DFT results

compound; space group; functional; remark; ΔHf [eV per atom]
WTaIrPt; Pmm2; PW91; doubtful: it includes the strain energy of another functional's geometry; -0.4
orthorhombic ZrHf2Nb; #25; PBE; -; 0.1
orthorhombic ZrGe3O8; #21; PBEsol; -; -2.1
hexagonal Mg4As2Se; #187; PBEsol+SOC; -; -0.6
tetragonal Pb2ZrTiO6; #99; PBEsol; -; -2.5
monoclinic In4B2P5As; #6; PET-OMAD-S (machine-learned potential); -; 0.0
tetragonal HfAu2; #139; PBE; -; -0.6
tetragonal PbZrO2Br2; #99; vdW-DF-cx; doubtful: it includes the strain energy of another functional's geometry; -2.3